* cubic In2O3, V(In)-Zr(In), charge -1, spin 1/2, on the In site with 6 O at a mean 2.18 Å and the In site with 6 O at a mean 2.19 Å, about C1 symmetry, nucleus: In with 6 O at 2.12 to 2.22 Å, 2.16 Å from the atom with the most spin: DFT-HSE06 (remark: this charge is never the stable one; the isotropic part lacks core polarization) isotropic ¹¹⁵In hyperfine coupling a -120 MHz, axial ¹¹⁵In hyperfine coupling b (A∥ = a + 2b) -2.09 MHz